Hg4ZnCdTe6 in C2
functional: PBEsol
average nearest-neighbor distance around Zn (CN = 4): 2.674 Å
average nearest-neighbor distance around Cd (CN = 4): 2.851 Å

Li4Zn2SiGeO8 in Pm
functional: PBEsol
average nearest-neighbor distance around Zn (CN = 4): 1.971 Å

Cd<sub>3</sub>Hg<sub>3</sub>Be<sub>2</sub>Zn<sub>4</sub>S<sub>12</sub> in No. 8
functional: r²SCAN
average nearest-neighbor distance around Zn (CN = 4): 2.392 Å
average nearest-neighbor distance around Be (CN = 4): 2.189 Å

Hg<sub>6</sub>MgZnS<sub>6</sub>Se<sub>2</sub> in No. 8
functional: r²SCAN
average nearest-neighbor distance around Zn (CN = 4): 2.411 Å
average nearest-neighbor distance around Mg (CN = 4): 2.504 Å

MgZn2Cd3O6 in Cm
functional: PBEsol
average nearest-neighbor distance around Zn (CN = 4): 1.988 Å
average nearest-neighbor distance around Cd (CN = 4): 2.200 Å

Zn<sub>2</sub>CdHg<sub>3</sub>Te<sub>6</sub> in No. 8
functional: r²SCAN
average nearest-neighbor distance around Zn (CN = 4): 2.674 Å
average nearest-neighbor distance around Cd (CN = 4): 2.816 Å

MgZnCd3O5 in Cm
functional: PBEsol
average nearest-neighbor distance around Zn (CN = 4): 1.982 Å
average nearest-neighbor distance around Cd (CN = 4): 2.184 Å